r²SCAN+D3 gives K2EuSiSe5 (space group No. 14) an enthalpy of formation of -1.3 eV/atom.